r²SCAN run on SrCaPd₂In₄Si₂ (C2, #5) finished: mean distance from the In site to its first shell of neighbours = 2.762 Å
r²SCAN run on La₂PdPtIn₂N₂ (P2₁/m, #11) finished: mean distance from the In site to its first shell of neighbours = 2.245 Å
r²SCAN run on In₃BNAs₃ (Cm, #8) (remark: doubtful: the result may have an error that comes from the set-up or the analysis) finished: mean distance from the In site to its first shell of neighbours = 2.482 Å